## aqueous [MnCl(H2O)5]⁺, octahedral, sextet
ωB97M-V/SMD//B3LYP-D4 with no outer waters results
Wiberg bond index (WBI) between Mn and Cl: 0.31
lowest Mn–OH2 Wiberg bond index: 0.13
max. WBI(Mn–OH2): 0.14